Zr5Zn4Si4 (I4/m) by r2SCAN meta-GGA => colour CIELAB (L*) 75, colour CIELAB (a*) 1, colour CIELAB (b*) -3, colour CIELAB (C*) 3
Sc4Si3 (I-43d) by r2SCAN meta-GGA => colour CIELAB (L*) 75, colour CIELAB (a*) -1, colour CIELAB (b*) 4, colour CIELAB (C*) 4
Sr4Au5Zn2 (P2/m) by r2SCAN meta-GGA => colour CIELAB (L*) 76, colour CIELAB (a*) 0.00, colour CIELAB (b*) 0.00, colour CIELAB (C*) 1
TbCu4Ag (F-43m) by r2SCAN meta-GGA => colour CIELAB (L*) 82, colour CIELAB (a*) -4, colour CIELAB (b*) 7, colour CIELAB (C*) 8
Ca3CuZn3 (C2/m) by r2SCAN meta-GGA => colour CIELAB (L*) 86, colour CIELAB (a*) 3, colour CIELAB (b*) 2, colour CIELAB (C*) 4
Zr4BiSb (I4mm) by r2SCAN meta-GGA => colour CIELAB (L*) 74, colour CIELAB (a*) 2, colour CIELAB (b*) 7, colour CIELAB (C*) 7
ScNb2Ga4 (I4/mmm) by r2SCAN meta-GGA => colour CIELAB (L*) 73, colour CIELAB (a*) 0.00, colour CIELAB (b*) -3, colour CIELAB (C*) 3
ScZrGe2 (P2/c) by r2SCAN meta-GGA => colour CIELAB (L*) 75, colour CIELAB (a*) 2, colour CIELAB (b*) 1, colour CIELAB (C*) 2
Mg2Zn2In (P4/mbm) by r2SCAN meta-GGA => colour CIELAB (L*) 88, colour CIELAB (a*) 11, colour CIELAB (b*) -3, colour CIELAB (C*) 12
TmCuSb2 (P4/nmm) by r2SCAN meta-GGA => colour CIELAB (L*) 75, colour CIELAB (a*) 2, colour CIELAB (b*) 0.00, colour CIELAB (C*) 2
Y2ZrIr4Ga3 (P-4m2) by r2SCAN meta-GGA => colour CIELAB (L*) 74, colour CIELAB (a*) 2, colour CIELAB (b*) -4, colour CIELAB (C*) 5
Sr3PtZn (P21/m) by r2SCAN meta-GGA => colour CIELAB (L*) 73, colour CIELAB (a*) 7, colour CIELAB (b*) 9, colour CIELAB (C*) 12
LaIr4Si2 (P42/mnm) by r2SCAN meta-GGA => colour CIELAB (L*) 78, colour CIELAB (a*) -1, colour CIELAB (b*) -3, colour CIELAB (C*) 3
ScHfCo2 (Fm-3m) by r2SCAN meta-GGA => colour CIELAB (L*) 73, colour CIELAB (a*) -1, colour CIELAB (b*) -5, colour CIELAB (C*) 5
MoRh2Pt (Ama2) by r2SCAN meta-GGA => colour CIELAB (L*) 85, colour CIELAB (a*) 0.00, colour CIELAB (b*) -4, colour CIELAB (C*) 4
Ca2Ir2Ga (C2/c) by r2SCAN meta-GGA => colour CIELAB (L*) 73, colour CIELAB (a*) 0.00, colour CIELAB (b*) 0.00, colour CIELAB (C*) 1
SrIn2Sn2 (P-3m1) by r2SCAN meta-GGA => colour CIELAB (L*) 81, colour CIELAB (a*) -3, colour CIELAB (b*) -3, colour CIELAB (C*) 4
KFeTc2O8 (C2/m) by r2SCAN+U => colour CIELAB (L*) 39, colour CIELAB (a*) -2, colour CIELAB (b*) -9, colour CIELAB (C*) 9
LaNiAs2 (Cmcm) by r2SCAN meta-GGA => colour CIELAB (L*) 76, colour CIELAB (a*) 0.00, colour CIELAB (b*) 4, colour CIELAB (C*) 4
Y2NiAs (Amm2) by r2SCAN meta-GGA => colour CIELAB (L*) 74, colour CIELAB (a*) -2, colour CIELAB (b*) 4, colour CIELAB (C*) 4
La3Au3Si2 (Cmcm) by r2SCAN meta-GGA => colour CIELAB (L*) 76, colour CIELAB (a*) -2, colour CIELAB (b*) 5, colour CIELAB (C*) 6
Ti3IrS8 (R-3m) by r2SCAN+rVV10 => colour CIELAB (L*) 66, colour CIELAB (a*) -6, colour CIELAB (b*) 6, colour CIELAB (C*) 9
Ti2N (dititanium nitride) (R-3m) by r2SCAN meta-GGA => colour CIELAB (L*) 76, colour CIELAB (a*) 0.00, colour CIELAB (b*) 2, colour CIELAB (C*) 2
TiMo2Ge6 (C222) by r2SCAN meta-GGA => colour CIELAB (L*) 79, colour CIELAB (a*) -1, colour CIELAB (b*) 3, colour CIELAB (C*) 3